A randomly mixed alloy of Cu₃AsS₀.₄₁₇Se₃.₅₈₃ (I-42m) was studied in DFT-r2SCAN, where its volume equals 21 Å³/atom.
Within r2SCAN+rVV10, a randomly mixed alloy of ZrSe₀.₇₅S₂.₂₅ (P2₁/m) is found to have a volume of 22 Å³/atom.